Simulation summary

We ran r²SCAN+rVV10 on a surface Mo atom (bonded to 10 Mo, and to C and O of the adsorbate; 0.1 Å above the adsorbate-free surface's top heavy atom; one of 6 alike) beside the adsorbed product of the step W(CO)6 → W(CO)5* + CO* on pristine molybdenum (110) substrate (adsorbed at an areal density of 0.89/nm²) (remark: the product may have lower forms) and found that its smallest bond length d(Mo–Mo) is 2.61 Å, its longest Mo–Mo bond length is 3.21 Å, its substrate–adsorbate bond distance d(Mo–C) is 2.18 Å and its substrate–adsorbate bond distance d(Mo–O) is 2.36 Å.